| Crystal | Symmetry | Method | Result |
|---|---|---|---|
| KMgBr₃ | Pnma | DFT-PBE | calculated band-gap energy 3.8 eV |
| LuZrPt2Pb | P42/mnm | DFT-r2SCAN | heat of formation -1.0 eV/atom |
| Ba₂BiO₃I | R-3 | r²SCAN+rVV10 | crystal density 4.85 g/cm^3; crystal binding energy relative to isolated atoms 4.62 eV/atom |
| RbBaCuC4 | I4mm | DFT-HSE06 | heat of formation 0.2 eV/atom |